compound, space group, system, method, remark, static relative permittivity, experimental value
lutetium orthoniobate (LuNbO4), P4/nbm, -, GGA-PBEsol, -, 24.4, "LuNbO4 (C2/c): static permittivity = 17.4 (ceramic, microwave frequency (GHz))"
NaInSe2, P-3m1, -, r2SCAN meta-GGA, -, 15.1, -
indium gallium zinc oxide (InGaZnO4), R3m, -1.5% uniaxial strain parallel to [11-20], GGA-PBEsol, doubtful, 11.5, -
CdZn4Se4Te, Imm2, -, GGA-PBEsol, doubtful, 11.1, -
KCuO, Cmcm, -, r2SCAN meta-GGA, -, 10.2, -
CsAcSSe, R3m, -, GGA-PBEsol, -, 11.9, -
K2SrSnTe4, I-42m, -1.5% uniaxial strain parallel to [100], r2SCAN meta-GGA, doubtful, 10.4, -
BaTaBiO6, P312, -, r²SCAN+D3(BJ)-ATM, -, 15.0, -
Ge3Se5O, P1, -, GGA-PBEsol, doubtful, 15.7, -
wurtsalt ZnZrN2, -, -, GGA-PBEsol, -, 35.7, -
dilithium oxide (Li2O), Fm-3m, [001]–[110] shear strain: +4.5%, r2SCAN meta-GGA, -, 7.0, "unstrained Li2O (Fm-3m): static permittivity = 6 (at 7-15 GHz, before irradiation, microwave cavity perturbation)"
Li4CuNBrCl, Imm2, -0.5% equibiaxial strain in (010), r2SCAN meta-GGA, -, 9.0, -
Zn4Si3GeN8, P1, at 3 GPa, GGA-PBEsol, -, 9.7, -
InAl3Ga2N6, Cm, "+3% biaxial strain in the (001) plane, other dimensions held", GGA-PBEsol, -, 11.1, -
K2AgAs, Cmcm, -, GGA-PBEsol, doubtful, 12.0, -
Cs2MoO2S2, C2/c, -2.4% equibiaxial strain in (001), r2SCAN meta-GGA, -, 5.9, -
lanthanum aluminium oxide (LaAlO3), R-3, -, GGA-PBEsol, -, 22.3, "LaAlO3 (rhombohedral perovskite, R-3c): static permittivity = 23.4 (ceramic, 298 K, microwave frequency)"
PbB2SeS3, C2, -, GGA-PBEsol, -, 24.8, -
Cs4ZnP2, R-3m, -0.8% equibiaxial strain in (0001), r2SCAN meta-GGA, -, 8.7, -
CsRbTe, P4/nmm, -1.5% equibiaxial strain in (001), PBEsol+D3(BJ)-ATM, -, 5.7, -
SrCaO2, I41/amd, -3% uniaxial strain along [110], r2SCAN meta-GGA, -, 18.3, -
half-Heusler TiPdGe, -, -, r2SCAN meta-GGA, doubtful, 25.0, -
NaSr2LaTe4, P2/m, -, GGA-PBEsol, doubtful, 14.1, -
B-type yttrium sesquioxide, -, [100]–[010] shear strain: +3.38%, r2SCAN meta-GGA, -, 20.7, "unstrained Y2O3 (cubic, Ia-3): static permittivity = 15"
scrutinyite-type tin(IV) oxide, -, [010]–[100] shear strain: +5.4%, GGA-PBEsol, doubtful, 13.4, unstrained SnO2 (P42/mnm): static permittivity = 9 (ceramic)
LiMgAuSe2, Pccm, -, GGA-PBEsol, -, 13.6, -
Li4HF3, Pm-3m, -, r²SCAN+D4, -, 9.0, -
ordered Mg0.8Zn0.2Se, R-3m, -, GGA-PBEsol, -, 25.2, -
CdB2GeO6, R-3, -, r2SCAN meta-GGA, -, 9.2, -
ZrGe2N4, R3m, -, GGA-PBEsol, doubtful, 30.9, -
RbAuO2, Cmcm, -, GGA-PBEsol, -, 6.2, -
orthorhombic divanadium pentoxide, Pmmn, -1% equibiaxial strain in (001), GGA-PBEsol, -, 15.4, unstrained V2O5 (Pmmn): static permittivity = 13.84